DFT results

formula  symmetry  theory  density of states within about 0.2 eV of the Fermi energy [states/eV per atom]
yttrium zirconium germanide (YZr2Ge4)  Immm  HSE06  0.311